DFT-PBEsol gives Gd2MoO2 (#139) a density ρ of 7.736 g/cm3, a mean nearest-neighbor separation of 2.481 Å, an a of 3.886 Å, a unit-cell parameter c of 12.57 Å and a Mo-site bond length averaged over the 20 nearest neighbours of 3.618 Å. DFT-r2SCAN predicts that Sc3Cu2Ag3 (#189) has a density ρ of 6.761 g/cm3, a mean nearest-neighbor separation of 2.727 Å, an a of 7.060 Å, a unit-cell parameter c of 3.332 Å and a Cu-site bond length averaged over the 9 nearest neighbours of 2.725 Å. DFT-PBEsol predicts that RuNiPtGa (#216) has a density ρ of 13.16 g/cm3, a mean nearest-neighbor separation of 2.591 Å, an a of 5.983 Å and a Ga-site bond length averaged over the 8 nearest neighbours of 2.591 Å. DFT-r2SCAN predicts that In3TeSeS2 (#1) has a density ρ of 5.751 g/cm3 and a mean nearest-neighbor separation of 2.707 Å. DFT-HSE06 gives Ba6SnO8 (Fm-3m) a density ρ of 5.728 g/cm3, a mean nearest-neighbor separation of 2.438 Å, an a of 10.75 Å and a Sn-site bond length averaged over the 6 nearest neighbours of 2.153 Å. DFT-r2SCAN predicts that LaBiAl2O6 (#164) has a density ρ of 6.274 g/cm3, a mean nearest-neighbor separation of 1.961 Å, an a of 3.620 Å, a unit-cell parameter c of 11.61 Å and a Bi-site bond length averaged over the 6 nearest neighbours of 2.368 Å. rVV10 gives C6H23N3NiO7Te (P-1) a density ρ of 2.020 g/cm3, a mean nearest-neighbor separation of 1.167 Å, an a of 7.544 Å, a length of lattice vector b of 8.552 Å, a unit-cell parameter c of 12.09 Å and a Te-site bond length averaged over the 4 nearest neighbours of 1.863 Å. DFT-r2SCAN gives MnNi6Hg (#187) a density ρ of 10.35 g/cm3, a mean nearest-neighbor separation of 2.507 Å, an a of 5.201 Å, a unit-cell parameter c of 4.160 Å and a Hg-site bond length averaged over the 12 nearest neighbours of 2.612 Å. DFT-r2SCAN predicts that Ta3V2Mo4 (#164) has a density ρ of 12.02 g/cm3, a mean nearest-neighbor separation of 2.686 Å, an a of 4.476 Å, a unit-cell parameter c of 8.194 Å and a V-site bond length averaged over the 14 nearest neighbours of 2.916 Å. DFT-PBEsol gives TiWAs2 (Pmc21) a density ρ of 9.753 g/cm3, a mean nearest-neighbor separation of 2.498 Å, an a of 3.348 Å, a length of lattice vector b of 6.436 Å, a unit-cell parameter c of 6.029 Å and a W-site bond length averaged over the 6 nearest neighbours of 2.588 Å. DFT-PBEsol gives SmNi3B2 (#191) a density ρ of 8.732 g/cm3, a mean nearest-neighbor separation of 2.225 Å, an a of 5.089 Å, a unit-cell parameter c of 2.951 Å and a Ni-site bond length averaged over the 4 nearest neighbours of 2.082 Å. DFT-PBEsol predicts that MnIr2Al4 (R-3m) has a density ρ of 8.835 g/cm3, a mean nearest-neighbor separation of 2.509 Å, an a of 4.212 Å, a unit-cell parameter c of 20.08 Å and an Ir-site bond length averaged over the 11 nearest neighbours of 2.655 Å. DFT-PBEsol predicts that RbPtO6I (P312) has a density ρ of 5.619 g/cm3, a mean nearest-neighbor separation of 2.041 Å, an a of 5.201 Å, a unit-cell parameter c of 6.351 Å and a Rb-site bond length averaged over the 6 nearest neighbours of 2.845 Å. DFT-r2SCAN gives BAl3PSb3 (#160) a density ρ of 4.028 g/cm3, a mean nearest-neighbor separation of 2.457 Å, an a of 4.137 Å, a unit-cell parameter c of 40.73 Å and a B-site bond length averaged over the 4 nearest neighbours of 2.407 Å. DFT-PBEsol gives Au3PTe2S2 (#7) a density ρ of 7.595 g/cm3, a mean nearest-neighbor separation of 2.280 Å, an a of 6.498 Å, a length of lattice vector b of 7.006 Å, a unit-cell parameter c of 10.86 Å and a β (conventional cell) of 123.6 °. DFT-r2SCAN predicts that Nb2Co2GeGa (#26) has a density ρ of 8.796 g/cm3, a mean nearest-neighbor separation of 2.451 Å, an a of 3.771 Å, a length of lattice vector b of 7.067 Å, a unit-cell parameter c of 6.320 Å and a Ga-site bond length averaged over the 9 nearest neighbours of 2.548 Å. rev-vdW-DF2 predicts that VTi3Te8 (#166) has a density ρ of 6.233 g/cm3, a mean nearest-neighbor separation of 2.743 Å, an a of 7.378 Å, a unit-cell parameter c of 20.60 Å and a Ti-site bond length averaged over the 6 nearest neighbours of 2.761 Å. DFT-r2SCAN gives MgNbCu2 (#225) a density ρ of 6.867 g/cm3, a mean nearest-neighbor separation of 2.677 Å, an a of 6.182 Å and a Cu-site bond length averaged over the 8 nearest neighbours of 2.677 Å. DFT-r2SCAN predicts that In5P4Sb (#160) has a density ρ of 4.950 g/cm3, a mean nearest-neighbor separation of 2.579 Å, an a of 4.262 Å, a unit-cell parameter c of 52.43 Å and an In-site bond length averaged over the 4 nearest neighbours of 2.617 Å. r2SCAN+D3(BJ) predicts that C14H16Sb2S6 (#2) (at 4 gigapascals) has a density ρ of 2.633 g/cm3, a mean nearest-neighbor separation of 1.314 Å and an average distance from the Sb site to the atoms in its nearest-neighbour shell of 1.700 Å. DFT-r2SCAN gives SrLi2InGe (#107) a density ρ of 4.013 g/cm3, a mean nearest-neighbor separation of 2.781 Å, an a of 4.580 Å, a unit-cell parameter c of 11.40 Å and a Li-site bond length averaged over the 8 nearest neighbours of 3.003 Å. DFT-r2SCAN gives CuPd6Sb2 (#189) a density ρ of 10.74 g/cm3, a mean nearest-neighbor separation of 2.627 Å, an a of 7.196 Å, a unit-cell parameter c of 3.260 Å and an average distance from the Pd site to the atoms in its nearest-neighbour shell of 2.838 Å. DFT-r2SCAN predicts that Lu5N3O3 (#25) has a density ρ of 7.889 g/cm3, a mean nearest-neighbor separation of 2.121 Å, an a of 3.655 Å, a length of lattice vector b of 10.89 Å, a unit-cell parameter c of 5.105 Å and a Lu-site bond length averaged over the 4 nearest neighbours of 2.175 Å. DFT-HSE06 gives TlTaF8 (#38) a density ρ of 6.387 g/cm3, a mean nearest-neighbor separation of 1.991 Å, an a of 7.192 Å, a length of lattice vector b of 6.544 Å, a unit-cell parameter c of 5.937 Å and a Ta-site bond length averaged over the 6 nearest neighbours of 1.920 Å.